Calculated properties

When the gas-phase dissociative ionization e⁻ + nPrCHO → CH2CH2CHO⁺ (much stretched) + CH3 + 2 e⁻ (parent molecule: butanal) is calculated with ωB97M-V//ωB97X-D3(BJ) (remark: DFT may falsely share the charge between the ion's pieces), the minimum energy thermochemically required for the reaction at 0 K is 11.87 eV.